{"formula": "monoclinic ZnHg2SSe2", "sg": "Cm", "xc": "PET-OMat-S+D3(BJ) (machine-learned potential)", "frequency of the highest optical mode at Γ in the computed cell [1/cm]": 269.2}
{"formula": "monoclinic Ga5P4Sb", "sg": "Cm", "xc": "HSE06", "frequency of the highest optical mode at Γ in the computed cell [1/cm]": 381.0}
{"formula": "tetragonal cesium potassium rubidium selenide (Cs2KRbSe2)", "sg": "P-4m2", "xc": "PET-MAD-S 1.6+D3(BJ) (machine-learned potential)", "frequency of the highest optical mode at Γ in the computed cell [1/cm]": 108.7}
{"formula": "tetragonal intermetallic FeSn2", "sg": "P4/mmm", "xc": "PET-OMat-S (machine-learned potential)", "frequency of the highest optical mode at Γ in the computed cell [1/cm]": 184.4}
{"formula": "trigonal zinc titanium nitride (ZnTiN2)", "sg": "P3m1", "xc": "r²SCAN+D3(BJ)-ATM", "frequency of the highest optical mode at Γ in the computed cell [1/cm]": 719.1}
{"formula": "tetragonal indium bismuth antimonide (In2BiSb)", "sg": "P-4m2", "xc": "HISS", "frequency of the highest optical mode at Γ in the computed cell [1/cm]": 175.7, "formation energy referenced to the F-43m phases of InSb and InBi [meV atom⁻¹]": 5.754}
{"formula": "trigonal Sn3SiO8", "sg": "P3", "xc": "HSE06", "frequency of the highest optical mode at Γ in the computed cell [1/cm]": 1104}
{"formula": "rhombohedral Sn4Se7S", "sg": "R3m", "xc": "r²SCAN+rVV10", "frequency of the highest optical mode at Γ in the computed cell [1/cm]": 288.4, "formation energy referenced to the R-3m phases of SnSe2 and SnS2 [meV atom⁻¹]": 3.204}